{"formula": "clean (0001) facet of Ru", "case": "reaction Ru(tmm)(CO)3 → Ru(tmm)(CO)2* + CO* (Ru(tmm)(CO)3 = tricarbonyl(trimethylenemethane)ruthenium) at a full inhibitor layer of pentanenitrile (bound by BuCN → C5H8N* + ½ H2; 2.5 per nm²), less one molecule per cell,, slab cell with a surface area of 1.57 nm²", "xc": "r2SCAN+rVV10", "remark": "an unconfirmed saddle; the inhibitors move aside, over an unknown barrier", "Bader charge of the reacting C atom at the transition state [e]": 0.73}
{"formula": "HfO₂/SiO₂ gate stack on Si(001)", "case": "O atom (bonded to 1 Si at 1.60 Å and 2 Hf at 2.09 to 2.23 Å; 0.1 Å into the amorphous HfO2 from the SiO2/HfO2 interface nearest the channel's lower face) in a stack", "xc": "HSE06 hybrid DFT", "remark": "one small model of the interface", "intrinsic-atomic-orbital (IAO) charge of O (ground state) [e]": -0.86}
{"formula": "thermal ALD of Ir on Ir(111) from IrF6, then CH3CH2OH", "case": "doses: 10 Pa for 2 s then 100 Pa for 10 s, with 5 s purges", "xc": "a mean-field microkinetic model on r2SCAN+rVV10//rev-vdW-DF2 (worse than guessing on published processes)", "remark": "this model missed its lab check; no growth of Ir, with solid C favoured; that may be false, as this functional puts deposition too far uphill", "net Ir growth per cycle (200 °C) [atoms/nm²]": 0.00, "net Ir growth per cycle (300 °C) [atoms/nm²]": 0.00, "net Ir growth per cycle (400 °C) [atoms/nm²]": 0.00}
{"formula": "ZnO constrained to the flat-layered hexagonal structure with Mg (25% of total cations) segregated to every second cation layer along [0001]", "case": "variable-cell relaxation to zero stress, Zn₃₆Mg₁₂O₄₈ supercell", "xc": "HSE06 on r2SCAN+rVV10 geometries", "remark": "not checked against measurements", "highest filled level relative to the wurtzite phase's (aligned at the anions) [eV]": 0.26, "lowest empty level relative to the wurtzite phase's (aligned at the anions) [eV]": 0.07}
{"formula": "In-Ga-Zn oxide (amorphous, 1:2:1 metal atomic ratio)", "case": "18 Zn atoms, non-defective cell, melt-quench realization 1", "xc": "r2SCAN with semicore states", "remark": "such values missed their lab check; a learned potential made the glass", "mean size of the quadrupole coupling C_Q of ⁶⁷Zn (over all) [MHz]": 25.8, "mean size of the quadrupole coupling C_Q of ⁶⁷Zn (over the 12 bonded to 4 O) [MHz]": 26.7, "mean size of the quadrupole coupling C_Q of ⁶⁷Zn (over the 6 bonded to 5 O) [MHz]": 24.2}
{"formula": "Cu-Cu contact between fcc (111) faces with interfacial N at 12 at/nm²", "case": "layers from bottom to top, close-packed rows in parallel, the two leads related by a twin", "xc": "r2SCAN meta-GGA", "remark": "an idealized interface; a lower structure may exist", "mean Bader charge of the interlayer's N atoms [e]": -1.32, "shortest N-Cu distance [Å]": 1.84}
{"formula": "a-Al₂O₃/ZnO(112̄0)", "case": "Al atom (bonded to 6 O at 1.82 to 2.25 Å; 2.6 Å into the amorphous Al2O3 from the interface) in a stack", "xc": "r2SCAN ΔSCF on HSE06 geometries", "remark": "atoms' shifts narrowly missed their lab check; one small model of the interface; the frozen core made Al's shifts 12% off in test molecules", "core-level Al 2p binding-energy shift (relative to the mean line inside the amorphous Al2O3) [eV]": -0.19}
{"formula": "Ga₂O₃ (amorphous)", "case": "O atom (neighbours Ga at 1.82 Å (which has 3 O), Ga at 1.85 Å (5 O), Ga at 2.06 Å (5 O); 3.77 Å from the defect) at interstitial H (charge 0; as a hydroxyl; nearest metals Ga at 2.4 Å, Ga at 2.6 Å, Ga at 2.6 Å, Ga at 3.2 Å and Ga at 3.2 Å)", "xc": "HSE06 on r2SCAN geometries", "remark": "a learned potential made the glass; this form is never the stable one in HSE06", "net s spin on the atom (in its PAW sphere) [electrons]": 0.008, "net p spin on the atom (in its PAW sphere) [electrons]": 0.047}
{"formula": "O_i in a-In-Ga-Zn-O (In:Ga:Zn = 1:4:1)", "case": "at a site where it rests at charge 0 as a peroxide ion, with O bonded to Ga at 1.85 Å, and O bonded to Ga at 1.87 Å, Ga at 2.26 Å, Fermi level at the conduction band minimum, against ½O2", "xc": "HISS", "remark": "a learned potential made the glass; not checked against measurements, and a related check on crystals missed; one site in one model", "formation energy (charge 0) [eV]": 1.01}
{"formula": "O₂ adsorbed on bare hexagonal La₂O₃(0001)", "case": "molecularly adsorbed at 0.83 per nm²", "xc": "HSE06-D3//r2SCAN+rVV10", "remark": "not checked against measurements", "adsorption energy (negative if bound) [eV]": -0.14}
{"formula": "SiCl₃F surface species on an WSi₂(112) slab (tetragonal, Si-terminated)", "xc": "detailed balance with unit sticking on rev-vdW-DF2", "remark": "this method missed its lab check on binding energies", "log10 of the desorption rate constant in s⁻¹ (200 °C)": 12.5, "log10 of the desorption rate constant in s⁻¹ (300 °C)": 13.0, "log10 of the desorption rate constant in s⁻¹ (400 °C)": 13.4}
{"formula": "F-43m 3C-SiC with Sb impurities filling 3.7% of the C sites (N_Sb = 1.8×10²¹ cm⁻³)", "case": "ordered array of charge-neutral dopants, undoped r2SCAN cell parameters, dopant point group -43m", "xc": "r2SCAN meta-GGA", "remark": "not checked against measurements", "mean nearest-neighbor distance of Sb [Å]": 2.283, "displacement of Sb from the lattice site [Å]": 0.00, "mean nearest-neighbor distance of the replaced atom in the undoped host [Å]": 1.887}
{"formula": "gas-phase dissociation MoO2Cl2(SMe2)⁻ → MoO2Cl(SMe2) + Cl⁻", "xc": "ωB97M-V//ωB97X-D3(BJ)", "remark": "not checked against measurements", "dissociation energy at 0 K [eV]": 2.09}
{"formula": "the gas-phase dissociation ZnEtI⁺ → ZnI + C2H5⁺", "xc": "ωB97M-V//ωB97X-D3(BJ)", "remark": "not checked against measurements", "dissociation energy at 0 K [eV]": 1.69}
{"formula": "non-crystalline Si₃N₄ with 4.3 surface NH₂ and 4.3 surface NH per square nanometer", "case": "methoxo(methyl)bis(methylcyclopentadienyl)hafnium adsorbed, 1.16 nm² supercell, gas pressure 10 Pa", "xc": "transition-state theory on ωB97M-V//r2SCAN+rVV10", "remark": "not checked against measurements; one patch of a glass that a learned potential made; the slab has a lower form", "log10 of the equilibrium fractional coverage by the intact molecule, ignoring reactions (250 °C)": -5.4}
{"formula": "gas-phase ligand exchange SiH2Cl2 + SiH2Cl2 → SiHCl3 + SiH3Cl", "xc": "ωB97M-V//ωB97X-D3(BJ)", "remark": "not checked against measurements", "reaction enthalpy at 298 K [kJ/mol]": -0.3, "Gibbs energy of reaction at 100 °C and 1 bar [kJ/mol]": 3.0, "Gibbs energy of reaction at 200 °C and 1 bar [kJ/mol]": 3.9, "Gibbs energy of reaction at 300 °C and 1 bar [kJ/mol]": 4.7, "Gibbs energy of reaction at 400 °C and 1 bar [kJ/mol]": 5.6}
{"formula": "β-PbF2(111)", "case": "reaction Pb* + 2 F* + Si(CH3)3(OCH3)(g) → Pb vacancy + PbF(OCH3)(g) + SiF(CH3)3(g) at a top Pb atom (originally bonded to 7 F), 1.35 nm² cell", "xc": "rev-vdW-DF2//r2SCAN+rVV10", "remark": "r2SCAN+rVV10 missed its lab check on which materials etch; the vacancy's form may be peculiar to r2SCAN+rVV10", "overall reaction energy per atom removed [eV]": 3.21}
{"formula": "gaseous Mo(EtCp)2", "case": "name: bis(ethylcyclopentadienyl)molybdenum", "xc": "r2SCAN-D4//ωB97X-D3(BJ)", "vertical ionization energy [eV]": 5.75, "adiabatic ionization energy [eV]": 5.63}
{"formula": "(2×1) Si(100) with one fluorine atom chemisorbed on each atom of the surface dimers", "case": "etch step (*Si)2(*SiF)SiF + HF(g) → (*Si)2SiF2 + *SiHF (HF breaking the Si-Si dimer bond; doped with P; P in place of a subsurface Si, two bonds from the site), 1.18 nm² slab model", "xc": "rev-vdW-DF2//r2SCAN+rVV10", "remark": "not checked against measurements; a state is metallic, and so sensitive to the k-mesh; for very heavy doping, and the dopant's effect is uncertain by about 0.1 eV", "reaction energy (from the separated reactants to the product) [eV]": -1.34}
{"formula": "In-Ga-Zn oxide (amorphous, 1:1:2 metal atomic ratio)", "case": "O atom (bonded to 3 In and 1 Zn at 1.97 to 2.22 Å), non-defective cell, melt-quench realization 4", "xc": "LAK on r2SCAN geometries", "remark": "such values missed their lab check; a learned potential made the glass", "quadrupole coupling C_Q of ¹⁷O [MHz]": -2.81}
{"formula": "one Mn atom on a free-standing 1H-MoTe₂ sheet with an O impurity on one Te site of the upper surface", "xc": "RPBE on r2SCAN+rVV10 geometries", "remark": "not checked against measurements; assumes that the spin changes freely", "barrier to pass through the sheet from where it lands (from above) [eV]": 1.04, "barrier to pass through the sheet from where it lands (from below) [eV]": 0.37, "barrier to pass through the sheet from its deepest site [eV]": 1.47}
{"formula": "Ni3Te2", "sg": "P21/m", "case": "r2SCAN structure, axes b < a < c", "xc": "PBEsol + Boltzmann transport with a constant mean free path", "remark": "not checked against measurements", "transverse orbital magnetoresistance Δρ/ρ (averaged over three axes, with field times mean free path at 100 T nm) [%]": 2.6, "transverse orbital magnetoresistance Δρ/ρ (averaged over three axes, with field times mean free path at 1000 T nm) [%]": 58, "longitudinal orbital magnetoresistance Δρ/ρ (averaged over three axes, with field times mean free path at 100 T nm) [%]": 1.4, "longitudinal orbital magnetoresistance Δρ/ρ (averaged over three axes, with field times mean free path at 1000 T nm) [%]": 28}
{"formula": "Nb,N-codoped polar orthorhombic HfO₂ (Pca2₁) with Nb on 6.25% of cation sites and N on 3.12% of anion sites", "case": "no applied stress, random alloy modelled by one Hf₃₀Nb₂O₆₂N₂ SQS, single-domain, axis convention: 1 the longest axis, 3 parallel to P on the fluorite-referenced branch", "xc": "DFT (PBEsol)", "remark": "not checked against measurements", "elastic constant C44 [GPa]": 90, "elastic constant C55 [GPa]": 91, "elastic constant C66 [GPa]": 130}
{"formula": "antiparallel bilayer of PtSe2 on HfS2 in AbC CbA stacking", "case": "sites labeled bottom to top, uppercase for anions and lowercase for cations, strained to the same lattice parameter", "xc": "DFT-LDA", "remark": "not checked against measurements", "energy relative to AbC AcB stacking [meV per unit cell]": 67.80, "interlayer spacing between the facing atomic planes [Å]": 3.492, "electrostatic potential step (vacuum above minus below) [mV]": 230.0}